- CsCrIBr2 [P4/mmm, No. 123]: r2SCAN+U+rVV10 volume 32.4 Å³ per atom
- indium aluminum nitride In3AlN4 [I-42m, No. 121]: r²SCAN calculated band gap 0.80 eV
- CsCrF3 [P4/mbm]: r2SCAN+U largest atomic moment 3.08 μB, magnetisation 0.00 T, lead of parallel spins over the best other order -7 meV per magnetic atom
- low-temperature phase MnBi [P6_3/mmc, No. 194]: PBE anisotropy field in PBE -6.2 T, magnetic hardness κ in PBE 0.00, bound on the energy product in PBE 0 kJ/m³, magnetisation μ0M in PBE 0.87 T